Simulation summary

Q: What does r2SCAN-D4//ωB97X-D3(BJ) give for the gas-phase dissociative electron attachment e⁻ + Zr(iPr)Cl3 → ZrCl3 + iPr⁻ (remark: not checked against measurements)?
A: The thermochemical threshold energy at 0 K is 2.91 eV.

Q: What does HSE06 + transition-state theory with a kT/h prefactor give for an As dangling bond (backed by two Ga and one As) near the interface of Al2O3 on As-terminated GaAs(001) (1.2 Å into the GaAs from interface 1, the upper As-terminated (001) face of GaAs against Al2O3, total charge +1, reaction: As-H + H in a bond of the channel → bare As + H2) (remark: one path at one site in one model; a route with other bond changes is lower; the bonds that change differ from those named; an end point may not be fully relaxed; not checked against measurements)?
A: The log10 of the zero-point-corrected forward rate per second (at 125 °C) is -13.3, the log10 of the zero-point-corrected forward rate per second (at 400 °C) is -2.3, the log10 of the zero-point-corrected reverse rate per second (at 125 °C) is 6.2 and the log10 of the zero-point-corrected reverse rate per second (at 400 °C) is 9.2.

Task: estimate the ωB97M(2)//ωB97M-V result for the gas-phase reaction Ir(acac)(chd) + H2 → IrH(chd) + Hacac (acac: acetylacetonato, chd: 1,3-cyclohexadiene) (remark: not checked against measurements; the saddle lies below the separated products; oxidative addition wasn't searched).
Answer: activation enthalpy at 298 K (one step, from separated reactants) 115.0 kJ/mol

Task: estimate the r2SCAN result for H_i defect in amorphous In-Zn oxide, cation ratio In:Zn = 1:5 (0 charge state, H–Zn bond lengths 1.67 Å and 1.74 Å, shortest H···O distance 2.39 Å) (remark: a learned potential made the glass).
Answer: Bader charge of H -0.24 e